Simulation summary

| Compound | Space group | Case | Functional | Remark | Result |
|---|---|---|---|---|---|
| CCHC(O)CHC(a) → CCHCO(a) + CHC(a) on the rhodium (211) surface | - | - | rev-vdW-DF2 | - | C-C distance in the transition state (breaking bond) 1.89 Å; magnitude of the transition state's imaginary frequency (rigid slab) 454 cm-1; net Bader charge on the adsorbate in the transition state -0.92 e; zero-point correction to the forward barrier -0.08 eV |
| a-In-Ga-O (In:Ga = 1:5) containing an O_i defect | - | at a site where it rests at charge 0 as a peroxide ion, with O bonded to Ga at 1.91 Å, Ga at 2.04 Å, and O bonded to Ga at 2.08 Å, Ga at 2.21 Å, Fermi level at the conduction band minimum, against ½O2 | HSE | a learned potential made the glass; not checked against measurements, and a related check on crystals missed; one site in one model; includes a lasting rearrangement of the glass | formation energy (charge 0) 0.69 eV; formation energy (charge -2) -1.74 eV |
| surface reaction CHCHCHCHC_ads → CCHCHCHC_ads + H_ads on single-crystal Ir(111) | - | - | RPBE//rev-vdW-DF2 | - | activation barrier from the adsorbed reactant 0.49 eV |
| a-InGaZnO4 obtained at a quenching rate of 3 K ps⁻¹ | - | O atom (bonded to 3 In and 1 Zn; 3.96 Å from the defect) at interstitial H (charge -1; as a hydroxyl; nearest metals Ga at 2.4 Å, In at 2.5 Å, In at 2.8 Å, In at 3.2 Å and Zn at 3.3 Å) | HSE06 on r2SCAN geometries | such values missed their lab check; a learned potential made the glass; it may ionize in a larger cell; metals trap two of the electrons, and in HSE06 such forms are almost never as stable as charge +1; includes a lasting rearrangement of the glass | quadrupole coupling C_Q of ¹⁷O 5.03 MHz |
| clean W(110) surface | - | surface W atom (bonded to 10 W, and to Si of the adsorbate; level with the adsorbate-free surface's top heavy atom) beside reacted SiMe3Cl (split into C3H9Si (on W) and Cl (on W)), coverage 0.88 per nm² | r2SCAN on r2SCAN+rVV10 geometries | other products may be lower | Bader charge of W (ground state) 0.04 e; Bader charge of W (with the core hole, counting its charge) -0.58 e |
| Si(001)-2×1 with H background coverage around the reaction site and one Ge surface atom at the nearest like site not bonded to that site | - | reaction Cl* + H* → HCl(g) (recombinative desorption) at neighbouring atoms of two dimers in one row (Si-Cl and Si-H), 2.36 nm² cell | HSE06-D3(BJ)//r2SCAN+rVV10 | not checked against measurements | reaction energy (to the separated products) 3.15 eV; reaction energy (to the adsorbed products, before desorption) 3.07 eV; desorption energy of the gaseous product 0.09 eV |
| Mo(OH)* + H* -> Mo* + H2O* on molybdenum(111) | - | - | rev-vdW-DF2 | the saddle is only one stage's, and another may be higher; DFT didn't follow the whole path | Mo-O distance in the transition state (breaking bond) 2.29 Å; O-H distance in the transition state (forming bond) 1.26 Å; magnitude of the transition state's imaginary frequency (rigid slab) 1426 cm-1; net Bader charge on the adsorbate in the transition state -0.35 e; zero-point correction to the forward barrier -0.08 eV |
| Co(CO)/CoSi(100) adsorption system (Co/Si-terminated, 8.5 SiCl/nm² preadsorbed) | - | 1.17 nm² cell | optB88-vdW//rev-vdW-DF2 | the same calculation in rev-vdW-DF2 missed its lab check on clean surfaces; the layer rearranges into a higher form than its reference, and a lower one may exist; the search may have missed a lower arrangement of the layer | formation energy (against Co(s), CH4(g), H2O(g) and H2(g)) 0.75 eV; change in adsorption energy from the clean surface (positive if weaker) -0.86 eV |
| SiH2 on am-HfO2 with a surface OH concentration of 6.7×10¹⁴ cm⁻² | - | coverage 0.84 per nm², intact | ωB97M-V//r2SCAN+rVV10 | not checked against measurements; one small patch, and a learned potential made the glass; at best metastable, as a reacted form is lower in r2SCAN+rVV10; a bond of the surface opens | adsorption energy (negative if bound) -0.57 eV |
| the gas-phase reaction GaEt3 + NH3 → GaEt2(NH2) + C2H6 | - | - | CCSD(T)//PBE0-D3(BJ) | not checked against measurements | reaction enthalpy at 298 K -72.3 kJ/mol |
| a-Si3N4 surface at coverages of 4.3 nm⁻² for NH2 and 4.3 nm⁻² for NH | - | etch step (*N)SiF3 + HF(g) + NH3(g) → *NH + NH3(g) + SiF4(g) (HF breaking the last Si-N back bond, with NH3 as the proton's relay; once the site has reacted with 2 HF; the site also has a dative bond to *NH2), at the Si that starts bonded to F at 1.61, F at 1.61, F at 1.63, N at 1.73 and N at 2.15 Å, whose 1.73 Å bond breaks, 1.16 nm² cell | HSE06-D3(BJ)//r2SCAN+rVV10 | not checked against measurements; one patch of a glass that a learned potential made; one site of one small amorphous model; the surface is metastable, as it has a lower form | co-adsorption energy of both molecules before reaction (negative if bound) -1.32 eV |
| amorphous phase of SiO2 | - | one HF molecule | PBE0-D3(BJ) on r2SCAN+rVV10 geometries | not checked against measurements; a learned potential made the glass | solution energy at the lowest site (from the free gas, negative if bound, median over 5 cells) -0.40 eV |
| reaction SiCl3(NSi2H6)(g) + e⁻ → SiCl2(NSi2H6)⁺(g) + Cl(g) + 2e⁻ | - | - | CCSD(T)//ωB97X-D3(BJ) | not checked against measurements | thermochemical threshold energy at 0 K 11.63 eV |
| loss of I⁻ from ZrOI2 on gas-phase electron attachment to leave neutral ZrOI | - | - | B2GP-PLYP-D3(BJ)//ωB97X-D3(BJ) | not checked against measurements | thermochemical threshold energy at 0 K 0.85 eV |
| the gas-phase reaction La(NEtMe)3 → LaH(NEtMe)2 + MeN=CHMe | - | - | transition-state theory on r2SCAN-D4//PBE0-D3(BJ) | not checked against measurements; the saddle lies below the separated products | log10 of the high-pressure rate constant in s⁻¹ (200 °C) 0.6; log10 of the high-pressure rate constant in s⁻¹ (300 °C) 4.0; log10 of the high-pressure rate constant in s⁻¹ (400 °C) 6.0 |
| 180° domain wall on the (11-20) plane in wurtzite CdSe | - | the armchair inversion boundary, at +3% biaxial strain across the polar axis | HSE06 on r2SCAN+rVV10 geometries | not checked against measurements | wall energy 77.6 mJ/m²; barrier for the whole wall to move one step 73.3 mJ/m² |
| Al | Fm-3m | F–F complex, with each F sitting off-centre in its own Al vacancy,, 108-site supercell, 2.27 Å apart, on lattice sites 3.99 Å apart, sharing 2 host neighbours, each F beside 3 Al | r²SCAN | - | change in the relaxation volume on pairing 0.1 Å³; largest displacement of a host atom 0.22 Å; Bader charge of F -1.02 e; shortest F-Al distance 1.94 Å; displacement of F off the lattice site 1.50 Å |
| H2O adsorbate on a hydroxylated Y2O3(111) surface (bixbyite structure) with a bridging OH coverage of 3.1 per nm² | - | coverage 0.52 per nm², intact | r2SCAN+rVV10 | not checked against measurements; at best metastable, as a reacted form is lower in r2SCAN+rVV10; a bond of the surface opens | adsorption energy (negative if bound) -1.07 eV |
| NbNiP | Pnma | r2SCAN structure, axes b < a < c | r2SCAN + Boltzmann transport with a constant mean free path | not checked against measurements | transverse orbital magnetoresistance Δρ/ρ (averaged over three axes, with field times mean free path at 100 T nm) 6.9 %; transverse orbital magnetoresistance Δρ/ρ (averaged over three axes, with field times mean free path at 1000 T nm) 190 %; longitudinal orbital magnetoresistance Δρ/ρ (averaged over three axes, with field times mean free path at 100 T nm) 3.8 %; longitudinal orbital magnetoresistance Δρ/ρ (averaged over three axes, with field times mean free path at 1000 T nm) 42 % |
| α-Al2O3 | R-3c | Pd-on-Al substitution, net spin 1 μB at charge 0 and 2 μB at charge -1 | r²SCAN | this method missed its lab check | transition level above valence band (0/-1) 2.98 eV; transition level below conduction band (0/-1) 4.17 eV |
| the gas-phase dissociative electron attachment e⁻ + ZrF4(OH2) → ZrF3(OH2)⁻ + F | - | - | ωB97M-V//ωB97X-D3(BJ) | not checked against measurements | thermochemical threshold energy at 0 K 6.04 eV |
| gaseous SeBr(NH2) | - | name: amidobromoselenium | ωB97M-V//ωB97X-D3(BJ) | not checked against measurements | vertical ionization energy 8.97 eV; adiabatic ionization energy 8.58 eV; vertical electron affinity 0.18 eV; adiabatic electron affinity (the anion is in loosely held pieces) 1.87 eV |
| wurtzite GaN with Gd on 8.33% of the cation sites | - | (0001) film at +3% biaxial strain, one quasi-random Ga44Gd4N48 cell | r²SCAN | not checked against measurements | lattice constant a 3.340 Å; lattice constant c 5.136 Å |
| substitutional Cu on one Si site 2.5 Å below the Si-terminated (112) surface of tetragonal MoSi2 | - | - | rev-vdW-DF2 | - | height of Cu above the clean surface's top atoms -2.46 Å; displacement of Cu from the lattice site 0.05 Å; distance from Cu to the nearest Si 2.32 Å; distance from Cu to the nearest Mo 2.64 Å; Bader charge of Cu -0.21 e; largest displacement of a host atom 0.20 Å |